First-principles data

HfAgSi2 in P4/nmm, lattice fixed to that of HfCuSi2 by BLYP → calculated band gap 0.00 eV
Ge3STe2 in Cm by HISS → calculated band gap 0.82 eV